First-principles data

* an isolated pair of neutral Cr and Pb atoms, lowest electronic state found, the interaction energy over the bare nuclei's repulsion: scalar-relativistic r2SCAN (remark: not checked against measurements; lacks spin-orbit coupling, which matters here) screening function at an interatomic distance of 1 Å 0.00674, screening function at an interatomic distance of 1.1 Å 0.00496, screening function at an interatomic distance of 1.2 Å 0.00364, screening function at an interatomic distance of 1.3 Å 0.00264, screening function at an interatomic distance of 1.4 Å 0.00189, screening function at an interatomic distance of 1.5 Å 0.00132
* antipolar o-ZrO2 (Pbca) containing 6.25 cation% Si in successively filled adjacent cation layers perpendicular to [010] of the polar phase, stress-free, Zr30Si2O64 cell: LDA (remark: not checked against measurements) energy relative to the polar orthorhombic Pca2_1 phase 3.3 meV per formula unit
* GaN (space group P63mc) with 2.08% Ge occupancy of the Ga sites (9.2×10²⁰ Ge atoms per cm³), periodic array of neutral dopants, at the undoped r2SCAN lattice: r²SCAN (remark: not checked against measurements) spin-orbit correction to the Fermi energy measured from the conduction band minimum of the undoped host with rigid bands at the same electron density 0.000 eV
* gaseous SiF2(NHtBu)⁻, singlet, anion of: (tert-butylamido)difluorosilicon: ωB97X-D3(BJ) Hirshfeld charge q(Si) -0.06 e, per-atom F Hirshfeld charge -0.29 e, Hirshfeld charge on the tert-butylamido ligand -0.35 e
* low-density a-InGaZnO4 (ρ = 4.75 g/cm³), O atom (bonded to 2 In and 1 Zn; 3.50 Å from the defect) at interstitial H (charge -1; as a hydroxyl; nearest metals Zn at 2.4 Å, In at 2.6 Å, In at 2.6 Å, In at 2.9 Å and Zn at 3.2 Å): r²SCAN (remark: such values missed their lab check; a learned potential made the glass; it may ionize in a larger cell; metals trap two of the electrons, and in HSE06 such forms are almost never as stable as charge +1) ¹⁷O quadrupole coupling constant (C_Q) 3.60 MHz, asymmetry ηQ of the quadrupole coupling tensor 0.62
* surface-bound Mo(CO)6 on silicon-terminated tetragonal MoSi2(112): rev-vdW-DF2 (remark: this method missed its lab check; some starts fell apart, so it may be short-lived) binding energy to the surface (negative if bound) -0.54 eV, formation energy ΔEf with respect to solid molybdenum and gaseous CH4, H2O and H2 10.90 eV
* second intermediate in the aqueous cleavage of the Zr-O bond of ZrF3-OZr(OH)3 (a cluster model of ZrO2) by H2O2 (keeping its O-O bond), 3 further explicit waters, etchant at 1 mol/L, a path on which the metal first binds the new group; at this point: with the bond whole and a new group other than water on the metal: ωB97M-V/SMD//B3LYP-D4 Zr-O Wiberg bond order (bond to the leaving group) 0.48, IAO charge on the central Zr atom 1.90 e, IAO partial charge of the leaving oxygen atom -0.83 e
* TiSi2 [Fddd], Cl migration by the interstitial mechanism, at rest Cl takes a site of Si and pushes that atom out, with a the shortest axis and c the longest, in the slowest direction, along [010]: r2SCAN + harmonic transition-state theory (remark: not checked against measurements; most of the impurity would be trapped at vacancies, so a measured diffusivity would be lower) log10 of the diffusion coefficient in m²/s at 100 °C -28.9, log10 of the diffusion coefficient in m²/s at 400 °C -19.0, log10 of the diffusion coefficient in m²/s at 800 °C -14.4, diffusion Ea (local Arrhenius slope, 400 °C) 1.65 eV, log₁₀ of the diffusivity prefactor in m²/s at 400 °C -6.7
* aqueous cleavage of the Si-O bond of SiF3-OAs(OH)2 (a cluster model of arsenic-doped oxide) by water, 3 further explicit waters, in pure water, associative path: ωB97M-V/SMD//B3LYP-D4 (remark: this method missed its lab check) ΔGPC relative to isolated reactants (T = 25 °C) 9.9 kJ/mol
* initially clean GaN(10-10) with 3.0 adsorbed HCl molecules per nm², 0.99 nm² cell: r2SCAN+rVV10 (remark: from a provisional projection) arithmetic mean of the H-N ICOHP over added H atoms bonded to 1 N -8.64 eV, avg. H-N bond order from ICOBI, added H on 1 N 0.84
* a-Si3N4 surface bearing 4.3 NH2 groups and 4.3 NH groups per nm², reaction N-H* + Ru(EtCp)(dmpd) → N-Ru(dmpd)* + EtCpH (Ru(EtCp)(dmpd) = (2,4-dimethylpentadienyl)(ethylcyclopentadienyl)ruthenium) at a full inhibitor layer of butanal (bound by butanal → C4H8O*; 0.9 per nm²), 1.16 nm² cell, gas at 10 Pa: transition-state theory on rev-vdW-DF2//r2SCAN+rVV10 (remark: not checked against measurements; crowded by its periodic images; its edge-sharing tetrahedra may be unusually reactive; one patch of a glass that a learned potential made; the product can fall back, so it assumes a further step that takes 1 s; the slab has a lower form; with estimated vibrations) log10(r_net / s⁻¹) per site at 150 °C, competing reactions neglected -21.3, log10(r_net / s⁻¹) per site at 250 °C, competing reactions neglected -17.7, log10(r_net / s⁻¹) per site at 350 °C, competing reactions neglected -14.9
* Co at the coincidence interface of Ru(0001) with Si-terminated 3C-SiC(111), one solute atom per 0.76 nm², matched at 4:3 surface cells, rotated by 30°, SiC strained by 1.4% and 1.4%: PBEsol (remark: the same calculation in r2SCAN missed its lab check; an idealized interface, with no sites tried inside the SiC; includes a transfer of charge that parted faces wouldn't have) change in ideal work of separation per segregant atom, Rice-Wang thermodynamic model, segregant on the SiC fracture surface (negative if embrittling) 0.31 eV
* monoclinic ordered Sc0.125Al0.875N [#8], substitutional Ni on the Al site, an ordered alloy, on the 2a site with 4 N neighbours at a mean 1.91 Å: DD-RSH-CAM (remark: less sure for a partly filled d or f shell; the carriers may be the host's own; a charge may not be stable; this method missed its lab check) E(+4/+1) - E_VBM 0.58 eV, E_CBM - E(+4/+1) 5.44 eV
* (311) twin boundary in C11b WSi2: r²SCAN (remark: not checked against measurements) grain boundary energy 2.216 J/m^2, excess volume per area, ΔV/A 0.34 Å
* hexagonal ruthenium metal [#194], substrate-free layer, 0.43 nm thick, parallel to the (0001) plane, 2 atomic layers, 300 K, current along [11-20]: PBEsol + non-self-consistent spin-orbit coupling on rescaled r2SCAN geometries (remark: not checked against measurements) conductance per unit width in the ballistic limit 8.52 G₀/nm, ballistic conductance normalised to cross-sectional area 1.56 ×10¹⁵ S/m², conductance per unit cross section relative to bulk in the ballistic limit 1.07, conductivity relative to bulk at the same constant relaxation time 0.794
* 4H-carborundum, substitutional Pd on the Si site, on the hexagonal site of Si, net spin 3 μB at charge -1 and 2 μB at charge -2: HISS configuration coordinate displacement ΔQ for the -1/-2 transition 0.67 amu^½ Å, max. atomic displacement, -1/-2 0.08 Å
* gas-phase dissociative ionization e⁻ + nPrNH2 → CH3CH2CH2NH + H⁺ + 2 e⁻, parent molecule: propylamine: ωB97M-V//ωB97X-D3(BJ) 0 K thermochemical limit for the reaction 17.63 eV
* MoSi2-type Ti2Pd: PBEsol + Boltzmann transport with electron-phonon scattering (remark: the same calculation in r2SCAN missed its lab check) a-axis phonon-limited resistivity at 295 K 13.6 μΩ cm, electron-phonon resistivity at 295 K along [001] 17.6 μΩ cm, 295 K lattice-scattering resistivity ρph (harmonic mean over the three principal axes) 14.7 μΩ cm, electron mean free path at 295 K, ρλ/ρph 7.49 nm
* (101) face of alpha-cristobalite SiO2 carrying 4.9 hydroxyls per square nanometre as single silanols, surface O atom (bonded to H and Si, and to Mg of the adsorbate; 0.1 Å below the adsorbate-free surface's top heavy atom) beside the adsorbed product of the step Mg-O-H* + Hf(NMe2)4 → Mg-O-Hf(NMe2)3* + HNMe2 (earlier: MgCp2 binds at O-H and loses Cp as CpH, then H2O replaces the grafted group's Cp with OH, releasing CpH), coverage 0.61 per nm²: r2SCAN+rVV10 (remark: the product may have lower forms) d(O–H) 0.97 Å, d(O–Si) 1.67 Å, d(O–Mg_ads) 2.08 Å
* aqueous-phase [Ru(C3H2O4)(OH)(H2O)3], octahedral, doublet, ligand bound by 2 carboxyl O; ligand, in any protonation state: malonate: ωB97M-V/SMD//B3LYP-D4 with no outer waters IAO-derived charge on the ruthenium atom 1.32 e, intrinsic atomic orbital charge on the malonate ligand -1.38 e, IAO charge per coordinated H2O (avg.) 0.18 e, net charge of the coordinated OH group in the intrinsic atomic orbital basis -0.49 e, charge of the most positive hydrogen atom in the intrinsic atomic orbital basis 0.443 e, Ru spin population 0.86
* Br adatom layer on the (111) face of rhodium, 1.01 nm² cell: optB88-vdW//rev-vdW-DF2 E_form per adsorbate (mean, 1.0 nm⁻², Br2(g) reference) -2.12 eV, E_form per adsorbate (mean, 3.0 nm⁻², Br2(g) reference) -2.11 eV, E_form per adsorbate (mean, 4.0 nm⁻², Br2(g) reference) -2.10 eV, E_form per adsorbate (mean, 5.0 nm⁻², Br2(g) reference) -2.04 eV, E_form per adsorbate (mean, 6.0 nm⁻², Br2(g) reference) -1.96 eV, E_form per adsorbate (mean, 7.0 nm⁻², Br2(g) reference) -1.90 eV
* clean AlN(10-10), ordered monolayer of the thiol C18H38S (R-SH → RS* + H*, R = octadecyl, H* on a surface anion), 3.24 molecules per nm², 1 per cell: BEEF-vdW on rev-vdW-DF2 geometries (remark: not checked against measurements) reaction energy per molecule relative to the uncoated surface and gas-phase molecules (negative = favorable) -4.08 eV
* isolated neutral B–Co diatomic system, lowest electronic state found, spin-unrestricted: scalar-relativistic r2SCAN S² expectation value at an internuclear distance of 0.35 Å 0.00, S² expectation value at an internuclear distance of 0.4 Å 2.00, S² expectation value at an internuclear distance of 0.45 Å 2.00, S² expectation value at an internuclear distance of 0.5 Å 2.00, S² expectation value at an internuclear distance of 0.6 Å 2.00, S² expectation value at an internuclear distance of 0.7 Å 0.40
* gas-phase dissociative ionization e⁻ + SiEt(NMe2)3 → Si(NMe2)3 + C2H5⁺ + 2 e⁻: B2GP-PLYP-D3(BJ)//ωB97X-D3(BJ) (remark: not checked against measurements) 0 K thermochemical limit for the reaction 11.76 eV